Calculated properties

Na3 S3 Se1 V1 [#160] by MACE-MPA-0 (machine-learned potential) -> bulk modulus 9 GPa
Ba3 P2 Sb2 Sr1 Zn2 [#6] by GGA-PBEsol -> bulk modulus 32 GPa
Cd2Zn5STe6 [R3m] by PET-OMat-S (machine-learned potential) -> bulk modulus 40 GPa
F4 Rb2 V1 [#139] by GGA-PBEsol -> bulk modulus 47 GPa
BaLaZn2Ga2 [P-3m1] by SevenNet-l3i5 (machine-learned potential) -> bulk modulus 42 GPa
Ba1 N2 Se2 Sr4 [#12] by HSE -> bulk modulus 45 GPa
Ag2 Ca1 Se1 Te1 [#156] by GGA-PBEsol -> bulk modulus 55 GPa
SrHfP2O8 [P-3] by HISS+SOC -> bulk modulus 76 GPa
titanium aluminide [#194] by r²SCAN -> bulk modulus 113 GPa [lab value: TiAl (γ, P4/mmm): bulk modulus 110 GPa (298 K)]
As2 Co4 Ge1 Si1 Y2 [#38] by PET-OMat-S (machine-learned potential) -> bulk modulus 125 GPa
Al2 Li2 S3 Se1 [#5] by GGA-PBEsol -> bulk modulus 45 GPa
As2 Hg1 Sn1 [#122] by GGA-PBEsol -> bulk modulus 55 GPa
Ca1 O2 Sr1 [#141] by SOGGA11 -> bulk modulus 75 GPa
C2 Mg1 Sn1 Ti4 [#187] by PET-OMat-S (machine-learned potential) -> bulk modulus 105 GPa
Al1 Mg1 Y2 [#123] by HSE12s -> bulk modulus 54 GPa
Cu1 In1 Pt2 [#65] by r²SCAN -> bulk modulus 186 GPa